Within r²SCAN, Ti2MnPtC (space group P4/mmm) is found to have a resistivity times mean free path along worst axis of 39.6 ×10⁻¹⁶ Ω m².

ReMgYb₂O₆ (space group P2₁/c, no. 14) was studied in r²SCAN, where its sizes of spin moments (with spin-orbit coupling, Yb) equals 0.53 μB, its sizes of spin moments (with spin-orbit coupling, Re) equals 1.06 μB and its net spin moment (with spin-orbit coupling) equals 1.15 μB per formula unit.